an isolated slab with 4 metal-atom layers built from bulk P42/nmc HfO2 in the (001) orientation (indexed on a 3.6 × 3.6 × 5.2 Å cell, bare) was studied in HSE06 on r2SCAN+rVV10 geometries (remark: not checked against measurements; it may have no barrier to the lower form; only metastable; the k-mesh can miss a band edge), where its electron affinity from the bulk CBM, averaged over both surfaces equals 2.67 eV.
Within r2SCAN+rVV10, an isolated slab with 8 metal-atom layers built from bulk P42/nmc ZrO2 in the (112) orientation (indexed on a 3.6 × 3.6 × 5.2 Å cell, with 3 HCl taken up on each face per 37 Å² cell) (remark: not checked against measurements; it may have no barrier to the lower form; sensitive to the arrangement of H; only metastable; the k-mesh can miss a band edge) is found to have an electron affinity from the bulk CBM, averaged over both surfaces of 4.21 eV.
Within one-shot HSE06 on r2SCAN+rVV10 orbitals and geometries, a slab model of the monoclinic Hf0.5Zr0.5O2 (011) surface (P21/c, free-standing, 8 cation layers) (Hf and Zr in alternate planes, with 2 H2O taken up on each face per 38 Å² cell) (remark: not checked against measurements; sensitive to the arrangement of H; the k-mesh can miss a band edge) is found to have a bulk-referenced EA on the higher-vacuum-level side of the slab of 2.12 eV and an electron affinity from the bulk CBM at the surface with the lower vacuum level of 1.99 eV.